DFT results

Au3Si12Sr8 [Cmm2] | Meep, on r²SCAN | wire grid's extinction ratio at 365 nm 30.3 dB | wire grid's transmittance at 365 nm 65 %
AgIr3Rh2Sb4Te8 [P-3], gap: HSE06, wavelength: 365, period: 100, width: 30, height: 150 | Meep, on r²SCAN+rVV10 | wire grid's extinction ratio at 365 nm 43.5 dB | wire grid's transmittance at 365 nm 62 %
AuGe3Sr2 [P6/mmm] | Meep, on r²SCAN | wire grid's extinction ratio at 365 nm 28.5 dB | wire grid's transmittance at 365 nm 65 %
MgOSc4 [C2/c] | Meep, on r²SCAN | wire grid's extinction ratio at 365 nm 17.5 dB | wire grid's transmittance at 365 nm 62 %